PBE0-D3(BJ) predicts that the gas-phase reaction P(OiPr)3 → PH(OiPr)2 + Me2CO (remark: not checked against measurements) has a ΔH‡ (298 K), one step of 240.1 kJ mol⁻¹ and an entropy change from reactants to transition state at 298 K and 1 bar, one step of -9 J/(mol K).

PBE0-D3(BJ)//ωB97X-D3(BJ) predicts that gaseous MoCl2(PMe3)⁻ (sextet, anion of: dichloro(trimethylphosphine)molybdenum) (remark: the doublet is spin-contaminated, so the true gap may differ much; a ground state's spin is unsure) has a ΔE_elec (doublet − sextet) of 0.46 eV.

r²SCAN+rVV10//rev-vdW-DF2 predicts that the loss of one F atom from adsorbed Al(CH3)F to the W(110) surface, leaving Al(CH3)* and F* (remark: this method puts whole depositions too far uphill) has a reaction energy for separately adsorbed reactants and products of 0.19 eV.

HSE06 on r²SCAN geometries gives a Zn atom (bonded to 5 O; 3.79 Å from the defect) at an O vacancy holding two H (charge +2; as one H on metal and a hydroxyl; the missing O was bonded to 3 In and 1 Zn; nearest metals Zn at 1.9 Å, In at 2.2 Å, In at 2.2 Å, In at 2.7 Å and Zn at 3.3 Å) in amorphous In-Zn oxide (In:Zn = 1:1) (remark: such values missed their lab check; a learned potential made the glass; the structure isn't a minimum in HSE06) a ⁶⁷Zn NQCC (C_Q) of -17.0 MHz.

r²SCAN+rVV10//rev-vdW-DF2 predicts that the reaction SiH2N(C(CH3)(NCH3))(CH3)* → Me-amd* + SiH2* on Si-terminated NiSi2(111) (Me-amd: N,N'-dimethylacetamidinate) (remark: the same calculation in rev-vdW-DF2 missed its lab check) has a barrier height from the adsorbed reactant to the transition state of 0.77 eV.

r²SCAN+rVV10//rev-vdW-DF2 gives O elimination from cyclo[CH(O)CH2CH2CHCHCH]* on Rh(111) to give chd* + O* (chd: 1,3-cyclohexadiene) (remark: not checked against measurements; the slab's lower magnetic state isn't used) a reaction energy for separately adsorbed reactants and products of -0.51 eV.

rev-vdW-DF2//PBE0-D3(BJ) gives the gas-phase reaction Al(EtCp)(CH3)2 → Al(cyclo[C(CH2CH2)CHCHCHCH])(CH3) + CH4 (remark: the same calculation in ωB97M-V missed its lab check on main-group barriers) an enthalpy of activation at 298 K for a single step of 179.5 kJ mol⁻¹.

PBE0-D3(BJ)//ωB97X-D3(BJ) predicts that gaseous ZnMe(OSiH3) (name: methyl(siloxo)zinc) (remark: not checked against measurements) has a vertical IP of 10.07 eV, an ionization energy (adiabatic) of 9.66 eV, an electron affinity E(optimized neutral) − E(optimized anion) of 0.14 eV and a VDE (anion) of 1.14 eV.

r²SCAN gives a Zn atom (bonded to 4 O; 3.80 Å from the defect) at interstitial H (charge -1; as H on metal; nearest metals Zn at 1.6 Å, In at 2.0 Å, Zn at 3.0 Å, Ga at 3.1 Å and Zn at 3.2 Å) in a-InGaZnO (In:Ga:Zn = 5:1:6) (remark: not checked against measurements; a learned potential made the glass; usually not the lowest form at this charge; without the cell's charged background, about 0.2 eV higher per unit of positive charge; with the core hole its sign may differ) a Zn 1s XPS binding energy shift (initial-state approximation) referenced to the mean of all Zn sites in the defect-free film of -0.15 eV and a ΔE_B(Zn 1s, initial state) with respect to the same site in the defect-free cell of -0.34 eV.

PBE0-D3(BJ) gives gaseous GeCl3(NHiPr) a shortest Ge-Cl distance, centre to ligand of 2.123 angstrom, a maximum Ge-Cl distance between the central atom and its ligands of 2.144 angstrom, an interatomic distance between the central germanium atom and the nitrogen atom of the ligand of 1.787 angstrom, an intrinsic atomic orbital partial charge on the central germanium of 1.12 e and a QTAIM charge on the central Ge of 2.04 e.

PBEsol ΔSCF on r²SCAN+rVV10 geometries predicts that a C atom (bonded to 3 H and C; one of 2 alike) of intact adsorbed HNEt2 on clean Si(100)-p(2×2) surface with asymmetric dimers (adsorbed at an areal density of 0.85/nm²) has a C 1s binding energy (referenced to the vacuum level of the adsorbate-free surface, calibrated to one measured line) of 290.58 eV.

HSE06 on r²SCAN geometries predicts that a Ga atom (neighbours O at 1.79, 1.84 and 1.85 Å; nearest metal Zn at 2.94 Å; 1.78 Å from the defect) with the most spin in its sphere at an O vacancy (charge +1; the missing O was bonded to 1 Ga and 2 Zn; nearest metals Ga at 1.8 Å, Zn at 1.9 Å, Zn at 2.0 Å, Zn at 3.2 Å and Ga at 3.2 Å) in amorphous ternary oxide containing gallium and zinc in a mole ratio of 1 to 5 (remark: a learned potential made the glass; this form is never the stable one in HSE06) has a s-projected atomic spin population (PAW sphere) of 0.031 electrons, a p-electron spin moment of the atom within its PAW sphere of 0.058 electrons and a l = 2 spin population in the atom's PAW augmentation sphere of 0.016 electrons.

RPBE gives yttrium rhodium silicide (YRh2Si2) in I4/mmm (remark: not checked against measurements) a λ_e-ph of 0.323, an a-axis transport EPC constant of 0.349, a λ_tr along the c axis of 0.331 and an ω_ln (log-averaged phonon frequency) of 22.3 meV.

HISS gives an O vacancy in amorphous In-Ga-Zn oxide (In:Ga:Zn = 4:2:3) (mean over sites) (remark: a learned potential made the glass; not checked against measurements) a lowest single-hop vacancy migration barrier, charge +2 of 0.62 eV.

HSE06 ΔSCF on r²SCAN+rVV10 geometries predicts that a C atom (bonded to H, O and 2 C) of intact adsorbed AlMe2(OiPr) on SiO2 (amorphous, 4.1 surface OH per nm²) (adsorbed at an areal density of 0.69/nm²) (remark: not checked against measurements; one small patch, and a learned potential made the glass; the surface is metastable, as it has a lower form; at best metastable, as a reacted form is lower) has a chemical shift of the C 1s binding energy against C with H, O and 2 C neighbours in a free dimethylaluminium isopropoxide (DMAI) molecule of 0.90 eV.

r²SCAN ΔSCF predicts that the vacancy-hydrogen pair (V_Ga–H_i) in gallium nitride (GaN) (charge -2, atom: N with 3 Ga at 1.86 Å, 2.1 Å from the defect) (remark: such values missed their lab check) has a N 1s XPS chemical shift relative to the defect-free host of -2.09 eV, an initial-state term of ΔE_B(N 1s) (defective minus perfect crystal) of -2.12 eV and a final-state contribution to the N 1s core-level shift relative to the perfect crystal of 0.03 eV.

HSE06 on r²SCAN geometries gives an O vacancy holding one H (charge 0; as H on metal; the missing O was bonded to 1 In and 2 Ga; nearest metals Ga at 1.9 Å, In at 1.9 Å, Ga at 2.1 Å, Ga at 3.1 Å and Ga at 3.6 Å) in amorphous In-Ga-Zn oxide (In:Ga:Zn = 2:3:1) (remark: not checked against measurements; a learned potential made the glass; this form is never the stable one in HSE06) an rms width of the whole ESR spectrum from In, Ga and H hyperfine coupling of 165.9 mT, an overall ESR hyperfine broadening from In, Ga and H nuclei (standard deviation σ, single dominant nucleus excluded) of 75.8 mT and a spin-density participation ratio normalised to a cell of about 170 atoms of 0.045.

r²SCAN gives slip by 1/2[1-10] on (111) in aluminum antimonide (AlSb) in F-43m (on the shuffle plane, 3% out-of-plane compression, constant-stress work term included) (remark: not checked against measurements) an unstable stacking fault energy γ_usf with in-plane relaxation also allowed of 888 mJ/m² and a normalized displacement at the GSFE curve maximum, with sideways relaxation also allowed of 0.5.

B2GP-PLYP-D3(BJ)//ωB97X-D3(BJ) gives the gas-phase dissociative electron attachment e⁻ + SnMe2(OH)2 → SnMe2(OH)⁻ + OH (remark: not checked against measurements) a 0 K thermochemical threshold energy of 2.17 eV.

RPBE//rev-vdW-DF2 predicts that vanadium phosphide (VP2) in C2/m (remark: not checked against measurements) has an E_f (from solid V and black phosphorus) of -0.6 eV atom⁻¹.

HSE06 (partly with r²SCAN force constants) + T-matrix and Boltzmann transport gives a selenium dopant on an arsenic site in indium arsenide (InAs) (q = +1, n_def = 1 × 10²⁰ cm⁻³, no scattering by free carriers) (remark: the same calculation in r2SCAN missed its lab check on dopants that give free carriers; the defect's scattering is probably a little low) a drop in κ_lat at T = 300 K of 14 % and a defect-induced thermal resistivity at 300 K of 5.8 m K/kW.

vdW-DF2 gives AlHMe2 adsorbed on TiN(111), with a full layer of NH in the places of the next N (coverage 1.08 per nm², reacted: split into AlC2H6 (on N) and H (on N), 1 Al-H bond opened) (remark: not checked against measurements; an idealized termination; counts from the monomer, though the vapour can be largely dimers; other products may be lower) a reactive adsorption energy from the gas (negative if exothermic) of -0.48 eV.

r²SCAN gives an O atom (bonded to 1 Ga and 3 Zn; 3.90 Å from the defect) at interstitial H (charge +1; as a hydroxyl; nearest metals Ga at 2.4 Å, Zn at 2.5 Å, Zn at 2.5 Å, Zn at 2.6 Å and Zn at 2.8 Å) in amorphous ternary oxide containing gallium and zinc in a mole ratio of 1 to 2 (remark: not checked against measurements; a learned potential made the glass; includes a lasting rearrangement of the glass; without the cell's charged background, about 0.2 eV higher per unit of positive charge; with the core hole its sign may differ) an O 1s XPS binding energy shift (initial-state approximation) referenced to the mean of all O sites in the defect-free film of -0.35 eV and a ΔE_B(O 1s, initial state) with respect to the same site in the defect-free cell of 0.09 eV.

ωB97X-D3(BJ) predicts that gaseous RuMe(CO)2 (name: dicarbonyl(methyl)ruthenium) has an E_ZPE of 1.404 eV.

r²SCAN-D4//ωB97X-D3(BJ) predicts that gaseous SiMe3(acac) (name: (acetylacetonato)trimethylsilane) (remark: not checked against measurements) has a vertical IP of 8.36 eV, an adiabatic IE to a weakly bound cationic complex of fragments of 6.96 eV, an electron affinity E(optimized neutral) − E(optimized anion) of 0.45 eV and a VDE (anion) of 0.97 eV.

r²SCAN+rVV10 gives Hf(NMe2)4 adsorbed on hydroxylated monoclinic HfO2(001), with 7.6 bridging OH per nm² (coverage 0.95 per nm², intact) (remark: at best metastable, as a reacted form is lower in r2SCAN+rVV10) a deformation energy of the substrate of 1.58 eV, an E_def(adsorbate) of 2.75 eV, an interaction energy of the strained adsorbate and surface in the distortion/interaction analysis of -6.72 eV and a nonlocal correlation contribution to the adsorption energy (dispersion) of -1.23 eV.

r²SCAN with HSE06 band edges gives tungsten in an interstitial position in ordered Hf0.5Zr0.5O2 in Cmmm (remark: a lower state may be missing; a further charge may be stable) a maximum stable charge state, q_max of 6 e.

r²SCAN+rVV10 predicts that P42/nmc-phase ZrO2 whose cation sites are 12.5% V and whose anion sites are 6.25% N (zero stress, one Zr28V4O60N4 special quasirandom structure (SQS)) (remark: the tetragonal cell is distorted, and is tetragonal only on average) has a density of 5.827 g/cc and an effective polar-mode frequency of 257 cm⁻¹.

G₀W₀@r²SCAN + r²SCAN relaxation energies gives phosphorus in an interstitial position in CuAu-I Ga0.5Al0.5As (ordered phase of the alloy) (remark: a lower state may be missing; a charge may not be stable; not converged with the cell's size; not checked against measurements) a (+/0) defect level above the top of the valence band of 0.94 eV and a (0/-) defect level above the top of the valence band of 0.91 eV.

rev-vdW-DF2//r²SCAN+rVV10 gives the reaction C5H7O2* + H* → Hacac at a full inhibitor layer of acetylacetone (enol) (bound by Hacac + OH* → C5H7O2* + H2O; 2.0 per nm²) on amorphous TiO2 with 4.1 OH per nm² (1.46 nm² cell) (remark: r2SCAN+rVV10 missed its lab check on layers' densities and losses; one patch of a glass that a learned potential made) a reaction energy to the adsorbed products of 0.27 eV, a reaction energy with products at infinite separation of 1.53 eV and a product desorption energy of 1.26 eV.

ωB97M-V//ωB97X-D3(BJ) predicts that cleavage of free ReO2(OH)⁺ into ReO2 and OH with the charge remaining on ReO2 (remark: not checked against measurements; a ground state's spin is unsure) has a D(0 K) of 5.00 eV.

r²SCAN gives interstitial B at the Σ3 (112)[1-10] symmetric tilt grain boundary in CsCl-type NiAl (areal solute density 4.98 atoms/nm²) a d_min(B-Ni) of 1.93 angstrom, a d_min(B-Al) of 2.15 angstrom, a Bader charge of the B solute of -1.39 e and an extra boundary-normal displacement of the grains compared with the clean boundary (positive = expansion) of 0.26 angstrom.